Calculated properties

4H-SiC, H dopant on a C site, 4H polytype, quasi-cubic (k) C site, charge -1, H relaxed off the site by HSE (remark: from a small supercell, whose images affect the defect strongly) -> d(H–Si) for the nearest Si atom among the neighbours of H and of its original site 1.53 Å, 2nd shortest H–Si distance, counting neighbors of H and of its unrelaxed position 1.70 Å, 3rd shortest H–Si distance, counting neighbors of H and of its unrelaxed position 2.29 Å, d(H–C) for the nearest C atom among the neighbours of H and of its original site 2.42 Å, H–Si distance (4th nearest Si among the neighbors of H and of its original site) 2.53 Å